Calculated properties

an O vacancy with added 2 F near the interface of amorphous HfO2 on amorphous InGaZn4O7, 2.7 Å into the amorphous InGaZn4O7 from interface 1 | r²SCAN (remark: one site in one model; includes a wider rearrangement of the stack; a lower structure may be missing; not checked against measurements) | binding energy relative to 2 separated F interstitials 6.1 Å deep in amorphous InGaZn4O7 (positive for binding), with the Fermi level at the a-InGaZn4O7 VBM 1.87 eV | dissociation energy into 2 separate interstitial F atoms 6.1 Å into amorphous InGaZn4O7 (positive if bound), Fermi level at midgap in amorphous InGaZn4O7 1.87 eV | energy gained by binding 2 separate interstitial F atoms from 6.1 Å into a-InGaZn4O7 (positive if bound), EF at the bottom of the a-InGaZn4O7 conduction band 1.87 eV